DFT results

[r2SCAN+rVV10] Pca2_1 Hf0.5Zr0.5O2 (101) slab in vacuum (8 cation layers), c-axis polarization, alternating hafnium and zirconium planes, NH3 uptake of 3 per 37 Å² per side (remark: not checked against measurements; it may have no barrier to the lower form; only metastable): percent change in the distance between cation planes 1 and 2 with respect to the bulk (counting from the positively polarized surface) = -16.3 %, percent change in the distance between cation planes 2 and 3 with respect to the bulk (counting from the positively polarized surface) = 6.3 %, percent change in the distance between cation planes 3 and 4 with respect to the bulk (counting from the positively polarized surface) = -1.1 %, percent change in the distance between cation planes 4 and 5 with respect to the bulk (counting from the positively polarized surface) = 1.0 %, percent change in the distance between cation planes 5 and 6 with respect to the bulk (counting from the positively polarized surface) = 1.9 %, percent change in the distance between cation planes 6 and 7 with respect to the bulk (counting from the positively polarized surface) = 4.5 %